r²SCAN run on Mg2Rh4In2B (space group I4/mmm) finished: average net Bader charge per Mg atom = 1.60 e, average net Bader charge per Rh atom = -0.96 e, average net Bader charge per In atom = 0.41 e, average net Bader charge per B atom = -0.18 e
r²SCAN run on TaNbMo4 (space group Cmmm, orthorhombic) finished: real part of the dielectric constant at a wavelength of 633 nm = -0.23, imaginary relative permittivity (2nk) at 633 nm = 25
r²SCAN+U run on Cu3As4O6F6 (space group I23, cubic) finished: zz component of the Cu electric-field-gradient tensor in its principal axis system = 24.6 ×10²¹ V/m², ηQ(Cu) = 0.24, abs(CQ) for Cu = 131 MHz, max. NQR freq. (Cu) = 66.2 MHz, zz component of the As electric-field-gradient tensor in its principal axis system = -28.3 ×10²¹ V/m², ηQ(As) = 0.00
r²SCAN run on TiPd6Sn (space group P4/mmm) finished: product of resistivity and electron mean free path along the least favourable axis = 28.7 ×10⁻¹⁶ Ω m²
r²SCAN+rVV10 shifted to the HSE06 gap run on SrYAuTe3 (space group Pnma, orthorhombic) finished: a-axis refractive index at 589 nm = 3.60, refractive index nb at 589 nm = 3.41, index of refraction along c at a wavelength of 589 nm = 3.58
r²SCAN run on PtAg4Au (space group C2/m, monoclinic) (remark: metallic, and in good metals electrons carry most of the heat) finished: Pugh's ratio B/G = 3.67, longitudinal sound velocity = 3.66 km s⁻¹, vt = 1.64 km s⁻¹, average speed of sound = 1.85 km s⁻¹, ΘD = 214 K, minimum lattice thermal conductivity = 0.59 W/(m K)
r²SCAN run on Nb6CP2 (space group C2/m) finished: absorption cross section per unit volume of a small sphere in water from 400 to 700 nm = 11 μm²/μm³, absorption cross section per unit volume of a small sphere in water from 700 to 1350 nm = 4.1 μm²/μm³
r²SCAN run on Sc3RhIn2GaGe2 (space group Amm2) finished: number of electrons in occupied 3d states per Sc atom = 1.8, Sc 3d-band center vs. EF (occupied states) = -2.26 eV, number of electrons in occupied 4d states per Rh atom = 8.4, Rh 4d-band center vs. EF (occupied states) = -3.01 eV, number of electrons in occupied 5s states per In atom = 1.0, In 5s-band center vs. EF (occupied states) = -6.87 eV
r²SCAN+rVV10 run on N2H3I3 (space group P2_1/m, monoclinic) finished: calculated direct gap Eg^dir = 1.12 eV, calculated band gap including spin-orbit coupling = 0.84 eV
r²SCAN+U run on FeZr2F11 (space group Ibam, orthorhombic) finished: E above hull = 102 meV per atom, D_calc = 3.90 g cm⁻³
r²SCAN run on La5Pd (space group Cmmm, orthorhombic) finished: ωp = 3.27 eV, √⟨v_F²⟩ = 3.35 ×10⁵ m/s, ρ0λ product = 16.7 ×10⁻¹⁶ Ω m², minimum plasma energy ħω_p = 3.02 eV, maximum plasma energy ħω_p = 3.59 eV, best-axis ρλ = 14.0 ×10⁻¹⁶ Ω m²
r²SCAN+rVV10 run on hexagonal sodium bismuthide (space group P6_3/mmc, hexagonal) finished: average net Bader charge per Na atom = 0.77 e, average net Bader charge per Bi atom = -2.31 e
r²SCAN run on ScCu3Ge2 (space group C2/m) finished: product of resistivity and electron mean free path along the least favourable axis = 34.6 ×10⁻¹⁶ Ω m²
r²SCAN+rVV10 run on C6H28As4N2O20Zn4 (space group P-1) finished: hole DOS mass mdh = 13 m0, 300 K effective density of valence-band states NV = 1.1e+21 cm⁻³, energy separation between the two highest valence bands = 0.00 eV
r²SCAN run on SrIrZnSn (space group R3m, rhombohedral) finished: imaginary dielectric function ε2 (interband only) at 0.5 eV = 5.6, imaginary dielectric function ε2 (interband only) at 0.75 eV = 18, imaginary dielectric function ε2 (interband only) at 1 eV = 53, imaginary dielectric function ε2 (interband only) at 1.25 eV = 44, imaginary dielectric function ε2 (interband only) at 1.5 eV = 26, imaginary dielectric function ε2 (interband only) at 2 eV = 10
r²SCAN run on SrNi4Ge6 (space group I-42m, tetragonal) finished: real part of the dielectric constant at a wavelength of 633 nm = 3.7, imaginary relative permittivity (2nk) at 633 nm = 25
r²SCAN+rVV10 run on Y2NiSb4 (space group P-4m2, tetragonal) finished: number of electrons in occupied 4d states per Y atom = 2.2, Y 4d-band center vs. EF (occupied states) = -2.58 eV, number of electrons in occupied 3d states per Ni atom = 8.9, Ni 3d-band center vs. EF (occupied states) = -2.08 eV, number of electrons in occupied 5s states per Sb atom = 1.6, Sb 5s-band center vs. EF (occupied states) = -9.43 eV
r²SCAN+rVV10 run on La6As5 (space group C2/m, monoclinic) finished: density of states at the Fermi energy = 0.47 per eV per atom
r²SCAN run on CaNi4Sn (space group F-43m, cubic) finished: number of electrons in occupied 3d states per Ni atom = 8.9, Ni 3d-band center vs. EF (occupied states) = -1.75 eV, number of electrons in occupied 5s states per Sn atom = 1.6, Sn 5s-band center vs. EF (occupied states) = -8.15 eV, number of electrons in occupied 5p states per Sn atom = 3.1, Sn 5p-band center vs. EF (occupied states) = -3.86 eV
r²SCAN+U run on AcCo4O8 (space group C2/m, monoclinic) finished: TN = 24 K, magnetic transition temperature from mean-field theory (MFT) = 38 K, asymptotic Curie temperature = 36 K, bandwidth of spin-wave excitations = 30 meV, maximum magnon velocity = 2.4 km s⁻¹, min. magnon speed = 0.61 km s⁻¹
r²SCAN+rVV10 run on C10H10N6O (space group C2/c, monoclinic) finished: zz component of the O electric-field-gradient tensor in its principal axis system = -13.8 ×10²¹ V/m², ηQ(O) = 0.81, abs(CQ) for O = 8.53 MHz, max. NQR freq. (O) = 2.33 MHz
r²SCAN run on Ba2(CN2)F2 (space group P-3m1, trigonal) finished: energy separation between the two highest valence bands = 0.00 eV
r²SCAN+U run on Sr3Ca5Mn7FeO24 (space group Cm, monoclinic) finished: average Bader volume of Sr = 14.4 Å³, average Bader volume of Ca = 11.2 Å³, average Bader volume of Mn = 6.5 Å³, average Bader volume of Fe = 6.5 Å³, average Bader volume of O = 11.5 Å³
r²SCAN+rVV10 run on CsNaSb2 (space group Pnma, orthorhombic) finished: product of resistivity and electron mean free path along the least favourable axis = 334 ×10⁻¹⁶ Ω m²